Computed values

## mercury tin sulfide (HgSnS) (Cmcm), under an applied pressure of 1.5 GPa
rev-vdW-DF2 results
theoretical energy band gap: 0.0 eV

## Ca2BiInS5 (Cmc21)
M08-HX results
theoretical energy band gap: 4.9 eV

## Li2 Mg1 Na2 Te4 Zn1 (Cm)
BLYP results
theoretical energy band gap: 1.2 eV

## ruthenium nickel aluminum silicide (Ru2Ni3Al3Si2) (Amm2)
HSE06 results
theoretical energy band gap: 0.0 eV

## cesium nickel rhodium sulfide (Cs2NiRhS4) (P2/c), -3% [010] uniaxial strain
PBEsol+DMFT results
theoretical energy band gap: 0.0 eV

## Mg-Er-Ni compound MgErNi4 (F-43m)
mBEEF results
theoretical energy band gap: 0.0 eV

## magnesium cadmium zinc selenide (MgCd3Zn2Se6) (P3m1)
DSH results
theoretical energy band gap: 2.3 eV

## Cu2ZnSnS4 (Pmn21)
HSE06 results
theoretical energy band gap: 1.2 eV